Simulation summary

Janus SnSSe (P3m1) by PBE+D3(BJ) => mean atomic volume 23.9 Å3/atom
orthorhombic W3NbSe8 (Imm2), uniaxial strain ε = -3% along [001] by optB88-vdW (remark: doubtful) => electronic density of states near the Fermi level (within about 0.4 eV) 0.277 states/eV per atom